DFT results

Calculations on N_Si near the HfO₂/Si(001) interface (at a depth of 1.8 Å in Si, measured from interface 1 between its upper (001) face and HfO₂) with HSE06 (remark: one site in one model; one charge is only metastable; includes a wider rearrangement of the stack; its rebonding leaves an atom further out short of a bond; this method missed its lab check) yield a Fermi energy relative to the Si VBM at which charge states -1 and -2 are equally stable of 2.77 eV.
Calculations on the H-decorated V_O near the interface between amorphous HfO₂ and monolayer WS₂ (in the amorphous HfO₂, 1.1 Å away from interface 1) with r²SCAN+rVV10 (remark: one site in one model; shallow levels aren't counted; the passivant doesn't stay bonded at the defect; includes a wider rearrangement of the stack) yield a most stable charge state for EF at the valence band maximum of monolayer WS₂ of 3 e and a most stable charge state for EF at the CBM of single-layer WS₂ of 1 e.
Calculations on an N atom (in C6H14N; bonded to 2 C, and to In of the surface) of the adsorbed product of the step SiH3(NiPr2) → SiH3* + NiPr2* on clean InAs(110) (coverage = 0.64/nm2) with HSE06 ΔSCF on r²SCAN+rVV10 geometries (remark: not checked against measurements; the product may have lower forms) yield a N 1s XPS chemical shift vs. the N atom bonded to 2 C and Si in the free SiH₃(NiPr₂) molecule of -2.45 eV.
With r2SCAN, we obtain for interstitial Cu in zinc-blende SiGe (space group F-43m) (an ordered alloy, net spin 0 μB at charge +1 and 1 μB at charge 0) a mass-weighted displacement ΔQ between charge states +1 and 0 of 0.42 amu^½ Å and a largest single-atom relaxation between charge states +1 and 0 of 0.02 Å.